DFT results

With r2SCAN+rVV10, we obtain for a 2D form of GeBi2S2Te2 (#160) (1 layer) a mean distance to the closest neighbouring atom of 2.869 Å, a geometric thickness (center to center of the outermost atoms) of 10.64 Å and a lattice constant a of 4.104 Å.